formula	system	theory	remark	energy of the activated complex relative to the reactant in the gas phase [eV]
the reaction RhCl(PF3)2* → RhCl(PF3)* + PF3* on Rh(111) precovered with 6.4 Cl per nm²	1.57 nm² cell	rev-vdW-DF2	this method missed its lab check on clean surfaces' barriers; the saddle has no imaginary mode on a rigid slab; any barrier to entering the layer is left out; the saddle is mainly another motion than the bond's breaking	-0.62
elementary step CH3CH2I* → CH2CH2I* + H* on CH2CHCH2-covered Mo(110) with 2.7 preadsorbed CH2CHCH2 per nm²	lateral cell area: 1.12 nm²	RPBE//rev-vdW-DF2	the barrier may be too high, as the path starts above the reactants' lowest state; any barrier to entering the layer is left out; the saddle is mainly another motion than the bond's breaking; further bonds break past the saddle	0.43
reaction NH3* → NH2* + H* on Ru(0001) precovered with 2.0 tmm per nm²	1.02 nm² cell, tmm: trimethylenemethane	r²SCAN+rVV10//rev-vdW-DF2	the same calculation in rev-vdW-DF2 missed its lab check on clean surfaces' barriers; any barrier to entering the layer is left out	0.15
reaction Ir(EtCp)(cod)* → Ir(cyclo[C(CHCH3)CHCHCHCH])(cod)* + H* on Ir(111) precovered with 1.2 (EtCp) per nm²	1.61 nm² cell, cod: 1,5-cyclooctadiene	r²SCAN+rVV10//rev-vdW-DF2	the same calculation in rev-vdW-DF2 missed its lab check on clean surfaces' barriers; the barrier may be too high, as the path starts above the reactants' lowest state; any barrier to entering the layer is left out	-0.78
MoOCl4(ads) → MoCl4(ads) + O(ads) on tetragonal MoSi2(112) (Si termination, O precoverage 12.1 nm⁻²)	lateral cell area: 1.24 nm²	r²SCAN+rVV10//rev-vdW-DF2	the same calculation in rev-vdW-DF2 missed its lab check on clean surfaces' barriers; the layer has a lower arrangement that the search missed; the barrier may be too high, as the path starts above the reactants' lowest state; the surface itself rearranges; may include a further rebuilding of the surface	0.16